Computed values

r2SCAN+rVV10 run on Ca4NH5 (#164) finished: magnetic moment per atom = 0.00 Bohr magnetons per atom
r²SCAN run on MgTi4O8 (#216) (remark: the magnetic order is undecided) finished: magnetic moment per atom = 0.00 Bohr magnetons per atom